Simulation summary

When Li13Sn5 (P-3m1) (-1.6% uniaxial strain along [1-100]) is calculated with PET-OMAD-S (machine-learned potential), the energy relative to the unstrained cell is 0.739 meV/atom and the uniaxial stress, positive in tension is -0.855 GPa. We ran PET-OMAD-S+D3(BJ) (machine-learned potential) on alpha-titanium nitride bromide (ε_biax = -0.75% in the (001) plane) and found that its energy relative to the unstrained cell is 1.379 meV/atom and its mean in-plane stress, positive in tension is -1.748 GPa. We ran PET-OMat-S (machine-learned potential) on SnSi4C5 (R3m) (-0.8% uniaxial strain along [1-100]) and found that its energy relative to the unstrained cell is 0.894 meV/atom and its uniaxial stress, positive in tension is -3.023 GPa. When tetragonal Na6AsPSe8 (P-4) (ε_biax = -1.5% in the (001) plane) is calculated with MACE-MPA-0 (machine-learned potential) (remark: doubtful), the energy relative to the unstrained cell is 1.356 meV/atom and the mean in-plane stress, positive in tension is -0.558 GPa. We ran DFT (PBEsol) on rhombohedral ordered Ge0.75Si0.25O2 (R-3) (ε_biax = -1% in the (10-10) plane) and found that its energy relative to the unstrained cell is 3.235 meV/atom and its mean in-plane stress, positive in tension is -6.017 GPa. We ran DFT (PBEsol) on monoclinic zinc metavanadate (C2) (ε_biax = +2.25% in the (001) plane) and found that its energy relative to the unstrained cell is 3.457 meV/atom and its mean in-plane stress, positive in tension is 1.834 GPa. We ran rigid-ion Morse (force field) on orthorhombic ordered Sn0.25Ge0.25Si0.5O2 (Imm2) (ε_biax = -2% in the (001) plane) and found that its energy relative to the unstrained cell is 10.69 meV/atom and its mean in-plane stress, positive in tension is -9.066 GPa. When Al2CS (R3m) (-1% biaxial strain in the (0001) plane) is calculated with DFT (PBEsol), the energy relative to the unstrained cell is 2.796 meV/atom and the mean in-plane stress, positive in tension is -2.882 GPa. When rhombohedral ordered MgTe0.25Se0.75 (R3m) (ε_biax = -1% in the (0001) plane) is calculated with SevenNet-0 (machine-learned potential), the energy relative to the unstrained cell is 1.475 meV/atom and the mean in-plane stress, positive in tension is -0.844 GPa. When orthorhombic TiTa (Cmmm) (ε_[100] = +3%, uniaxial) is calculated with MACE-MPA-0 (machine-learned potential), the energy relative to the unstrained cell is -0.199 meV/atom and the uniaxial stress, positive in tension is 0.062 GPa. We ran MACE-MPA-0 (machine-learned potential) on Na2Mg5Sn3 (I4/mmm) (+0.75% biaxial strain in the (001) plane) and found that its energy relative to the unstrained cell is 0.189 meV/atom and its mean in-plane stress, positive in tension is 0.158 GPa. When tetragonal ordered Mg0.25Zn0.75O (I-42m) (ε_biax = -0.75% in the (001) plane) is calculated with DFT (PBE), the energy relative to the unstrained cell is 0.484 meV/atom and the mean in-plane stress, positive in tension is -0.784 GPa.